Within r²SCAN, a neutral beryllium vacancy (site 2 of 3) in AuBe12 [I4/mmm, tetragonal] (calculated in a cell of 52 atoms) is found to have a density of states N(E) averaged over approximately EF ± 0.4 eV of 0.202 states/eV per atom.

Within r2SCAN+SOC, a cadmium-on-tungsten substitution in δ-WN (substitution level 1/18) is found to have a density of states N(E) averaged over approximately EF ± 0.4 eV of 0.382 states/eV per atom.

An aluminum-on-iron substitution in FeV3 [Pm-3n, cubic] (substitution level 1/8) was studied in r²SCAN, where its density of states N(E) averaged over approximately EF ± 0.4 eV equals 0.814 states/eV per atom.

Neutral cobalt on the titanium site in Al2CoTi [P4/mmm, tetragonal] (calculated in a cell of 32 atoms) was studied in r²SCAN, where its density of states N(E) averaged over approximately EF ± 0.4 eV equals 0.576 states/eV per atom, its spin polarisation near the Fermi level equals 4.92 %, its net μ_spin per cell equals 6.289 μ_B and its highest spin moment of any atom equals 1.765 μ_B.

Within SCAN+rVV10, Ti4Sb4TeSe3 [C2] is found to have a density of states N(E) averaged over approximately EF ± 0.4 eV of 0.302 states/eV per atom.

SrZn3Ga2 [P6/mmm] was studied in vdW-DF3-opt1, where its density of states N(E) averaged over approximately EF ± 0.4 eV equals 0.347 states/eV per atom.

Within LDA, monoclinic Pt3Si is found to have a density of states N(E) averaged over approximately EF ± 0.4 eV of 0.335 states/eV per atom.

Within vdW-DF2, a strontium-on-lanthanum substitution (10-fold site) in Ir2La3 [R-3, rhombohedral] (Sr doping level: 5.56%) is found to have a density of states N(E) averaged over approximately EF ± 0.4 eV of 0.770 states/eV per atom.

Nb5Te [C2/m, monoclinic] was studied in r2SCAN+D3(BJ), where its density of states N(E) averaged over approximately EF ± 0.4 eV equals 0.700 states/eV per atom.

Neutral argon at an interstitial site in ZnCoLa [P31m, trigonal] (calculated in a cell of 27 atoms) was studied in GGA-PBEsol, where its density of states N(E) averaged over approximately EF ± 0.4 eV equals 0.726 states/eV per atom.

Within HSE, aluminum at a substitutional site in hcp Ag (substitution level 1/36) (remark: doubtful) is found to have a density of states N(E) averaged over approximately EF ± 0.4 eV of 0.205 states/eV per atom.

Within HISS, a neutral silicon vacancy (next to 4 Mo, 6 Si and 2 W) in MoTiW2Si4 [Pmm2, orthorhombic] (calculated in a cell of 32 atoms) is found to have a density of states N(E) averaged over approximately EF ± 0.4 eV of 0.350 states/eV per atom.

Mo5RuAgAl [Pmm2] was studied in HSE, where its density of states N(E) averaged over approximately EF ± 0.4 eV equals 0.449 states/eV per atom.

An antimony-on-cobalt substitution in D019 Co3Mo [P6_3/mmc, hexagonal] (substitution level 1/18) was studied in BLYP, where its density of states N(E) averaged over approximately EF ± 0.4 eV equals 1.102 states/eV per atom, its spin polarisation near the Fermi level equals 0.13 %, its net μ_spin per cell equals 1.465 μ_B and its highest spin moment of any atom equals 0.213 μ_B.

Within LDA, a palladium-on-ruthenium substitution in Rh2RuZr3 [P4/mmm, tetragonal] (substitution level 1/4) is found to have a density of states N(E) averaged over approximately EF ± 0.4 eV of 0.869 states/eV per atom.

Within GGA-PBEsol, a neutral Au vacancy in Pd6AuSb2 [C2/m] (36-atom cell) is found to have a density of states N(E) averaged over approximately EF ± 0.4 eV of 0.461 states/eV per atom.